At the rev-vdW-DF2 level, In2O8PV [Amm2] (+3.6% (001) biaxial strain, out-of-plane dimension fixed) shows a me* of 0.52 m₀.